GGA-PBEsol gives the (100) facet of TiGeO₄ (space group I-4m2) (thickness t = 5.6 Å) an electron affinity (EA) of 4.5 eV. HSE gives a neutral tellurium vacancy (VTe) (next to 3 Cu and 1 Mn) in SrCuMnTe₃ (space group P2₁/m) (24-atom supercell) a M_tot per cell of 17.96 μ_B and a maximum spin magnetic moment on a single atom of 4.436 μ_B. HISS gives the (100) facet of CoPS (space group P2₁/c) (thickness t = 10.7 Å) a computed smallest direct gap of 2.076 eV. r²SCAN+rVV10 gives ScGaAl (space group Pnma) (remark: doubtful: it includes the strain energy of another functional's geometry) a ΔEf of -0.6 eV/atom.